Task: estimate the r²SCAN result for Rh solute in MoP (molybdenum phosphide) [P-6m2] (rich limits from the elemental reference phases or the onset of spontaneous vacancy formation, neglecting secondary compound phases) (remark: this method missed its lab check).
Answer: equilibrium activation energy Q for diffusion via Mo vacancies in the Mo-rich limit, measured from its lowest-energy site 5.88 eV and equilibrium activation energy for diffusion by the Mo vacancy mechanism, relative to its most stable site (P-rich limit) 4.46 eV